Calculated properties

Calculations on Ga1 La1 Te2 [No. 11] with r2SCAN+rVV10 yield a compression modulus of 51 GPa.